At the DFT-PBEsol level, the (001) facet of Ag1 Hf1 [P4/nmm, tetragonal] (13.1 Å thin film) shows an electron work function of 4.28 eV.
According to r2SCAN+D4, the (010) facet of ordered In<sub>0.2</sub>Al<sub>0.8</sub>P<sub>0.8</sub>As<sub>0.2</sub> [Imm2, orthorhombic] (7.9 Å thin film) has a surface energy of 1.01 J/m².